bare α-Al2O3(1-102) slab, ordered monolayer of the amine C10H6F17N (R-NH2 → RNH2*, R = 1H,1H,2H,2H-perfluorodecyl), 3.08 molecules per square nanometre, with 3 in the computational cell
functional: r2SCAN+rVV10 on rev-vdW-DF2 geometries
remark: this kind of calculation missed its lab check; such changes were mostly too negative
change in work function on coating (the step in the vacuum level, with no band bending): -1.04 eV